Relaxed structures from a DFT study of Na on Zn's site at the Se core of the 30° Shockley partial in ZnSe (F-43m)

They can include metastable forms and reference structures, such as a clean host or a free molecule. Learned potentials proposed many of the starting structures, and made any amorphous part.

The host after the guest has left (288 Se and 288 Zn atoms), relaxed in r2SCAN:
576
Lattice="21.4935 -19.6491 0.9503 20.2659 19.6491 -1.1305 0 0 16.0278" pbc="T T T"
Se 11.011 9.379 -0.529
Zn 27.244 10.265 -0.528
Se 27.24 12.69 -0.495
Se 15.696 6.117 -0.371
Zn 24.961 6.979 -0.412
Se 17.992 9.388 -0.375
Se 24.943 9.416 -0.433
Zn 13.334 10.182 -0.433
Zn 20.306 10.213 -0.376
Se 13.358 12.659 -0.433
Se 20.317 12.665 -0.357
Zn 15.688 13.462 -0.363
Zn 22.635 13.503 -0.392
Zn 22.729 3.689 -0.263
Se 22.671 6.134 -0.347
Zn 18.007 6.93 -0.34
Se 22.667 15.949 -0.327
Zn 18.076 16.761 -0.276
Se 20.445 2.855 -0.237
Se 25.252 -0.425 -0.065
Zn 20.608 0.408 -0.08
Zn 27.494 0.465 -0.089
Zn 13.689 0.394 -0.03
Se 16.158 -3.684 0.139
Se 23.122 -3.684 0.098
Zn 18.447 -2.863 0.083
Zn 25.43 -2.885 0.127
Se 30.206 -3.629 0.235
Se 13.918 -6.956 0.317
Se 27.868 -6.949 0.256
Zn 30.189 -6.134 0.33
Zn 11.54 -2.858 0.273
Zn 9.293 -6.145 0.529
Se 9.272 -3.731 0.589
Zn 32.557 -2.916 0.573
Se 37.231 -3.721 0.657
Zn 4.727 -2.85 0.734
Se 4.805 -0.401 0.84
Se 39.688 -0.426 0.798
Se 32.77 -0.418 0.851
Zn 2.542 0.427 0.947
Zn 37.413 0.417 0.851
Zn 9.397 0.275 1.064
Se 37.585 2.865 1.056
Zn 5.126 3.672 1.2
Zn 33.087 3.796 1.199
Se 33.071 6.21 1.265
Zn 30.744 0.67 1.402
Se 9.821 2.76 1.389
Zn 7.521 6.895 1.416
Se 30.758 3.034 1.45
Se 12.169 6.047 1.546
Zn 28.416 7.033 1.455
Se 28.412 9.453 1.462
Zn 26.088 13.511 1.525
Zn 12.172 3.538 1.607
Se 26.137 6.159 1.587
Zn 14.482 6.884 1.62
Se 14.495 9.362 1.577
Se 21.469 9.396 1.625
Zn 16.815 10.183 1.625
Zn 23.776 10.231 1.578
Se 16.839 12.648 1.639
Se 23.775 12.67 1.602
Se 16.958 2.851 1.735
Se 23.904 2.857 1.748
Zn 26.164 3.726 1.663
Se 19.19 6.123 1.669
Zn 21.492 6.948 1.654
Zn 19.163 13.476 1.651
Se 19.208 15.933 1.719
Zn 21.537 16.777 1.691
Zn 19.253 3.67 1.753
Se 21.789 -0.42 1.937
Se 28.712 -0.41 1.939
Zn 17.137 0.4 1.922
Zn 24.067 0.413 1.92
Se 14.867 -0.421 1.979
Se 24.255 -16.767 2.108
Zn 19.647 -15.944 2.132
Se 19.629 -3.681 2.096
Zn 14.969 -2.864 2.135
Zn 21.928 -2.872 2.087
Se 19.707 -13.492 2.207
Se 26.665 -13.506 2.232
Zn 22.034 -12.674 2.192
Se 22.046 -10.215 2.213
Zn 17.418 -9.386 2.245
Zn 24.37 -9.413 2.234
Se 17.385 -6.944 2.223
Se 24.358 -6.947 2.196
Zn 26.679 -6.156 2.245
Zn 19.691 -6.131 2.179
Se 26.642 -3.678 2.152
Zn 28.963 -2.899 2.196
Zn 15.128 -12.637 2.287
Se 29.022 -10.263 2.327
Se 15.106 -10.206 2.32
Zn 12.749 -6.127 2.325
Se 12.699 -3.707 2.272
Zn 31.341 -9.449 2.411
Se 31.355 -6.956 2.353
Zn 10.465 -9.39 2.47
Se 10.451 -6.972 2.511
Zn 33.691 -6.184 2.516
Se 33.734 -3.701 2.579
Zn 8.135 -2.831 2.611
Se 5.827 -3.712 2.719
Zn 36.089 -2.904 2.664
Se 36.234 -0.436 2.841
Zn 40.856 0.419 2.812
Se 1.371 -0.414 2.937
Zn 6.014 0.358 2.858
Zn 33.993 0.462 2.877
Se 8.224 -0.473 2.981
Zn 36.481 3.719 3.071
Se 6.266 2.834 3.201
Se 34.154 2.888 3.181
Zn 31.916 7.025 3.286
Zn 8.662 3.504 3.405
Se 8.676 6.031 3.422
Se 29.595 6.233 3.445
Zn 29.558 3.828 3.47
Zn 10.991 6.87 3.53
Se 11.007 9.364 3.475
Zn 27.241 10.257 3.479
Se 27.236 12.68 3.512
Se 13.433 2.802 3.648
Se 15.69 6.105 3.633
Zn 24.96 6.975 3.595
Se 17.988 9.382 3.631
Se 24.94 9.411 3.574
Zn 13.328 10.174 3.571
Zn 20.302 10.208 3.63
Se 13.355 12.653 3.573
Se 20.312 12.66 3.65
Zn 15.686 13.459 3.643
Zn 22.63 13.498 3.616
Se 27.339 2.888 3.671
Zn 15.726 3.639 3.712
Zn 22.727 3.687 3.743
Se 22.669 6.131 3.659
Zn 18 6.923 3.664
Se 22.659 15.943 3.681
Zn 18.075 16.759 3.731
Se 20.444 2.854 3.768
Se 11.425 -0.504 3.914
Se 18.327 -0.417 3.938
Se 25.251 -0.426 3.941
Zn 20.608 0.406 3.925
Zn 27.494 0.464 3.917
Zn 13.633 0.329 3.994
Se 20.773 -16.776 4.127
Zn 23.114 -15.951 4.117
Se 16.154 -3.684 4.145
Se 23.121 -3.684 4.104
Zn 18.443 -2.864 4.09
Zn 25.429 -2.885 4.133
Se 23.178 -13.491 4.193
Zn 18.57 -12.663 4.218
Zn 25.515 -12.692 4.232
Se 18.57 -10.215 4.244
Se 25.533 -10.221 4.243
Zn 20.886 -9.4 4.216
Se 20.864 -6.946 4.186
Zn 16.212 -6.123 4.228
Zn 23.176 -6.143 4.191
Se 30.205 -3.63 4.242
Se 16.25 -13.489 4.279
Zn 13.945 -9.386 4.333
Zn 27.865 -9.435 4.317
Se 13.915 -6.957 4.323
Se 27.867 -6.95 4.263
Zn 30.188 -6.135 4.337
Zn 11.551 -2.845 4.317
Se 11.632 -10.203 4.458
Zn 9.289 -6.151 4.535
Se 9.274 -3.75 4.578
Zn 32.556 -2.917 4.58
Se 37.229 -3.723 4.664
Zn 4.72 -2.859 4.744
Se 39.687 -0.428 4.805
Se 4.791 -0.413 4.856
Se 32.769 -0.419 4.858
Zn 37.413 0.416 4.858
Zn 2.537 0.424 4.956
Se 37.584 2.865 5.063
Zn 5.128 3.666 5.201
Zn 33.086 3.796 5.206
Se 33.07 6.21 5.273
Zn 30.744 0.669 5.409
Zn 7.526 6.884 5.407
Se 9.895 2.761 5.457
Se 30.757 3.034 5.458
Zn 28.416 7.03 5.462
Se 28.411 9.449 5.47
Zn 26.087 13.506 5.529
Zn 12.206 3.592 5.61
Se 12.186 6.08 5.553
Se 26.136 6.157 5.594
Zn 14.5 6.9 5.625
Se 14.501 9.373 5.584
Se 21.468 9.394 5.632
Zn 16.82 10.188 5.631
Zn 23.775 10.229 5.585
Se 16.84 12.652 5.646
Se 23.774 12.668 5.609
Se 16.956 2.852 5.736
Zn 26.164 3.725 5.67
Se 19.189 6.123 5.674
Zn 21.491 6.947 5.66
Zn 19.164 13.478 5.659
Se 19.207 15.934 5.726
Zn 21.536 16.777 5.699
Zn 10.114 0.259 5.761
Se 23.904 2.856 5.755
Zn 19.251 3.67 5.757
Se 21.79 -0.42 5.943
Se 28.712 -0.41 5.946
Zn 17.154 0.404 5.931
Zn 24.067 0.413 5.926
Se 14.891 -0.429 5.987
Se 24.254 -16.769 6.117
Zn 19.647 -15.945 6.139
Se 19.629 -3.682 6.101
Zn 21.928 -2.872 6.093
Se 19.706 -13.493 6.214
Se 26.665 -13.51 6.236
Zn 22.033 -12.674 6.199
Se 22.045 -10.216 6.22
Zn 24.369 -9.413 6.24
Se 17.385 -6.945 6.229
Se 24.358 -6.947 6.203
Zn 19.69 -6.131 6.185
Se 26.642 -3.679 6.158
Zn 14.979 -2.868 6.152
Zn 28.963 -2.899 6.202
Zn 15.127 -12.637 6.294
Se 29.024 -10.272 6.329
Se 15.105 -10.206 6.327
Zn 17.417 -9.387 6.252
Zn 26.678 -6.156 6.252
Zn 12.751 -6.15 6.341
Se 12.714 -3.731 6.292
Zn 31.341 -9.454 6.414
Se 31.355 -6.96 6.359
Zn 10.464 -9.397 6.478
Se 10.45 -6.979 6.518
Zn 33.69 -6.186 6.522
Se 33.734 -3.702 6.585
Zn 8.138 -2.85 6.578
Se 5.828 -3.719 6.724
Zn 36.089 -2.905 6.671
Se 36.234 -0.436 6.848
Zn 6.032 0.393 6.831
Zn 40.853 0.419 6.821
Se 1.368 -0.414 6.948
Zn 33.993 0.462 6.884
Se 8.207 -0.506 6.992
Zn 36.481 3.719 7.078
Se 6.287 2.853 7.204
Se 34.154 2.888 7.188
Zn 31.915 7.025 7.295
Zn 8.681 3.547 7.412
Se 8.68 6.057 7.431
Zn 29.558 3.827 7.477
Se 29.595 6.233 7.453
Zn 10.999 6.881 7.538
Se 11.009 9.373 7.484
Zn 27.243 10.259 7.486
Se 27.239 12.682 7.519
Se 15.698 6.114 7.641
Zn 24.961 6.976 7.601
Se 17.992 9.387 7.638
Se 24.941 9.412 7.581
Zn 13.332 10.179 7.579
Zn 20.306 10.212 7.637
Se 13.356 12.657 7.58
Zn 22.633 13.502 7.621
Se 13.453 2.827 7.658
Se 27.339 2.888 7.679
Zn 15.751 3.65 7.721
Zn 22.728 3.688 7.749
Se 22.67 6.133 7.666
Zn 18.008 6.929 7.672
Se 20.315 12.664 7.657
Zn 15.688 13.461 7.65
Se 22.665 15.948 7.687
Zn 18.076 16.76 7.739
Se 20.445 2.855 7.773
Se 11.45 -0.468 7.945
Se 18.338 -0.417 7.947
Se 25.251 -0.425 7.949
Zn 20.616 0.409 7.934
Zn 27.494 0.464 7.924
Zn 13.69 0.373 7.972
Se 20.773 -16.776 8.135
Zn 23.114 -15.951 8.124
Se 23.121 -3.683 8.111
Zn 18.451 -2.865 8.099
Zn 25.429 -2.884 8.139
Se 23.178 -13.49 8.199
Zn 18.57 -12.663 8.224
Zn 25.516 -12.693 8.236
Se 25.534 -10.222 8.248
Zn 20.886 -9.4 8.222
Se 20.863 -6.946 8.193
Zn 16.217 -6.129 8.237
Zn 23.176 -6.142 8.197
Se 16.164 -3.69 8.157
Se 30.205 -3.63 8.248
Se 16.249 -13.489 8.286
Se 18.569 -10.215 8.251
Zn 13.946 -9.392 8.343
Zn 27.867 -9.44 8.319
Se 13.92 -6.964 8.338
Se 27.868 -6.953 8.268
Zn 30.188 -6.136 8.342
Zn 11.532 -2.87 8.284
Se 11.631 -10.203 8.468
Zn 9.294 -6.153 8.541
Se 9.265 -3.748 8.577
Zn 32.556 -2.917 8.587
Se 37.231 -3.721 8.672
Zn 4.727 -2.847 8.743
Se 4.806 -0.401 8.843
Se 39.687 -0.427 8.815
Se 32.769 -0.419 8.865
Zn 37.413 0.416 8.866
Zn 2.547 0.425 8.958
Se 37.584 2.865 9.07
Zn 5.133 3.67 9.201
Zn 33.086 3.796 9.214
Se 33.071 6.21 9.28
Zn 30.744 0.669 9.416
Zn 7.524 6.893 9.418
Se 9.896 2.782 9.467
Se 30.757 3.034 9.465
Zn 28.417 7.033 9.47
Se 28.413 9.453 9.478
Zn 26.088 13.511 9.534
Zn 12.219 3.596 9.626
Se 12.189 6.084 9.562
Se 26.137 6.16 9.601
Zn 14.504 6.904 9.632
Se 14.503 9.377 9.591
Se 21.471 9.398 9.639
Zn 16.823 10.191 9.639
Zn 23.778 10.232 9.591
Se 23.776 12.671 9.616
Zn 10.016 0.294 9.74
Se 16.965 2.855 9.746
Zn 26.165 3.727 9.677
Se 19.194 6.126 9.682
Zn 21.495 6.95 9.668
Se 16.843 12.655 9.653
Zn 19.167 13.481 9.666
Se 19.212 15.937 9.734
Zn 21.542 16.78 9.705
Se 23.904 2.858 9.762
Zn 19.26 3.673 9.765
Zn 17.161 0.407 9.934
Zn 24.069 0.415 9.935
Se 14.894 -0.424 9.98
Se 21.792 -0.419 9.954
Se 28.712 -0.41 9.953
Se 24.259 -16.767 10.121
Zn 19.646 -15.944 10.145
Se 19.633 -3.681 10.111
Zn 21.932 -2.871 10.102
Se 19.705 -13.492 10.22
Se 26.666 -13.507 10.242
Zn 22.032 -12.673 10.204
Se 22.045 -10.215 10.226
Zn 24.368 -9.411 10.245
Se 17.388 -6.946 10.239
Se 24.358 -6.945 10.209
Zn 19.693 -6.131 10.194
Se 26.642 -3.677 10.164
Zn 14.98 -2.867 10.152
Zn 28.963 -2.898 10.208
Zn 15.128 -12.639 10.303
Se 29.023 -10.265 10.337
Se 15.108 -10.208 10.337
Zn 17.419 -9.388 10.26
Zn 26.678 -6.154 10.255
Zn 12.749 -6.136 10.343
Se 12.705 -3.712 10.281
Zn 31.341 -9.447 10.421
Se 31.355 -6.955 10.366
Zn 10.465 -9.389 10.487
Se 10.45 -6.97 10.531
Zn 33.691 -6.183 10.529
Se 33.735 -3.7 10.593
Zn 8.134 -2.845 10.578
Se 5.827 -3.712 10.729
Zn 36.089 -2.904 10.678
Zn 6.022 0.399 10.829
Zn 40.86 0.419 10.827
Se 36.234 -0.435 10.856
Zn 33.993 0.463 10.89
Se 8.19 -0.509 11.036
Se 1.378 -0.411 10.953
Zn 36.481 3.718 11.086
Se 6.287 2.857 11.21
Se 34.154 2.888 11.195
Zn 31.916 7.027 11.301
Zn 8.68 3.547 11.43
Se 8.68 6.06 11.438
Zn 29.558 3.829 11.484
Se 29.596 6.235 11.46
Zn 10.999 6.888 11.544
Se 11.01 9.378 11.49
Zn 27.245 10.265 11.493
Se 27.242 12.691 11.526
Se 15.702 6.118 11.648
Zn 24.962 6.98 11.609
Se 17.996 9.39 11.645
Se 24.944 9.417 11.588
Zn 13.333 10.182 11.586
Zn 20.309 10.215 11.645
Se 13.357 12.659 11.587
Zn 22.638 13.506 11.629
Se 13.46 2.831 11.669
Se 27.339 2.889 11.686
Zn 15.758 3.655 11.73
Se 22.671 6.135 11.674
Zn 18.012 6.932 11.679
Se 20.319 12.668 11.664
Zn 15.689 13.463 11.657
Se 22.673 15.953 11.696
Zn 18.077 16.761 11.745
Se 20.446 2.856 11.783
Zn 22.73 3.69 11.757
Se 11.461 -0.465 11.888
Zn 20.612 0.409 11.942
Zn 27.495 0.465 11.932
Se 18.331 -0.415 11.957
Se 25.252 -0.425 11.957
Zn 13.699 0.374 11.97
Se 20.774 -16.775 12.14
Zn 23.114 -15.95 12.125
Se 23.123 -3.683 12.119
Zn 18.449 -2.863 12.105
Zn 25.431 -2.884 12.147
Se 23.177 -13.489 12.205
Zn 18.571 -12.663 12.232
Zn 25.512 -12.687 12.238
Zn 20.888 -9.4 12.23
Se 20.866 -6.946 12.201
Zn 16.216 -6.124 12.243
Zn 23.178 -6.143 12.205
Se 16.159 -3.684 12.162
Se 16.251 -13.489 12.294
Se 18.572 -10.215 12.259
Se 25.533 -10.217 12.254
Zn 13.946 -9.385 12.349
Zn 27.863 -9.428 12.322
Se 13.918 -6.956 12.34
Se 27.867 -6.944 12.274
Se 30.205 -3.628 12.256
Zn 11.535 -2.861 12.289
Zn 30.189 -6.133 12.35
Se 11.633 -10.201 12.474
Zn 9.295 -6.135 12.553
Se 9.262 -3.725 12.593
Zn 32.557 -2.916 12.594
Se 37.232 -3.719 12.678
Zn 4.733 -2.84 12.751
Se 39.689 -0.426 12.819
Se 4.816 -0.39 12.86
Se 32.769 -0.418 12.872
Zn 37.414 0.417 12.872
Zn 2.549 0.426 12.968
Se 37.586 2.865 13.077
Zn 5.12 3.68 13.198
Zn 33.087 3.796 13.22
Se 33.072 6.21 13.286
Zn 30.744 0.67 13.423
Zn 7.513 6.918 13.409
Se 9.907 2.791 13.48
Se 30.758 3.035 13.472
Zn 28.417 7.034 13.476
Se 28.413 9.455 13.484
Zn 26.097 13.523 13.541
Zn 12.221 3.617 13.628
Se 12.192 6.097 13.568
Se 26.138 6.161 13.608
Zn 14.509 6.909 13.639
Se 14.505 9.381 13.598
Se 21.474 9.401 13.646
Zn 16.825 10.193 13.645
Zn 23.781 10.238 13.599
Se 23.783 12.68 13.623
Zn 26.165 3.728 13.684
Se 19.193 6.127 13.691
Zn 21.495 6.952 13.675
Se 16.844 12.656 13.66
Zn 19.168 13.481 13.672
Se 19.211 15.937 13.74
Zn 21.541 16.78 13.711
Zn 10.216 0.315 13.788
Se 16.963 2.855 13.756
Se 23.905 2.858 13.769
Zn 19.258 3.674 13.774
Zn 17.147 0.405 13.944
Zn 24.068 0.414 13.942
Se 14.875 -0.419 13.995
Se 21.79 -0.419 13.961
Se 28.713 -0.409 13.961
Se 24.253 -16.765 14.126
Se 19.631 -3.681 14.117
Zn 21.93 -2.871 14.108
Zn 19.648 -15.944 14.152
Se 19.707 -13.492 14.228
Se 26.661 -13.499 14.245
Zn 22.034 -12.673 14.212
Se 22.047 -10.215 14.234
Se 17.387 -6.944 14.245
Se 24.359 -6.946 14.217
Zn 19.693 -6.13 14.2
Se 26.643 -3.678 14.173
Zn 14.979 -2.863 14.16
Zn 28.964 -2.898 14.216
Zn 15.128 -12.637 14.309
Se 15.107 -10.205 14.342
Se 29.02 -10.248 14.339
Zn 17.419 -9.386 14.266
Zn 24.37 -9.412 14.254
Zn 26.679 -6.155 14.266
Zn 12.751 -6.132 14.349
Se 12.704 -3.707 14.285
Zn 31.344 -9.445 14.429
Se 31.356 -6.953 14.374
Zn 10.465 -9.388 14.493
Se 10.452 -6.967 14.535
Zn 33.692 -6.182 14.536
Se 33.735 -3.699 14.6
Zn 8.165 -2.855 14.635
Se 5.844 -3.693 14.738
Zn 36.09 -2.903 14.685
Zn 40.857 0.42 14.833
Se 8.203 -0.438 14.941
Se 36.235 -0.435 14.862
Zn 5.972 0.446 14.869
Zn 33.993 0.463 14.897
Se 1.374 -0.41 14.958
Zn 36.482 3.719 15.092
Se 6.278 2.886 15.211
Se 34.155 2.888 15.202
Zn 31.916 7.027 15.307
Zn 8.67 3.626 15.416
Se 8.669 6.107 15.43
Zn 29.558 3.829 15.491
Se 29.596 6.235 15.466
Zn 11.004 6.889 15.558
Se 13.452 2.836 15.671
Se 27.339 2.889 15.693
Zn 15.754 3.655 15.741
Se 11.447 -0.456 15.928
Se 18.327 -0.415 15.963
Se 20.774 -16.775 16.148
Zn 23.115 -15.949 16.136
Se 23.179 -13.489 16.213
Zn 18.571 -12.663 16.239
Zn 20.888 -9.4 16.237
Se 20.865 -6.946 16.208
Zn 16.215 -6.124 16.249
Zn 23.177 -6.143 16.212
Se 16.25 -13.488 16.3
Zn 25.516 -12.691 16.252
Se 18.571 -10.215 16.265
Se 25.534 -10.22 16.264
Zn 27.865 -9.434 16.338
Zn 13.946 -9.385 16.354
Se 11.633 -10.202 16.479
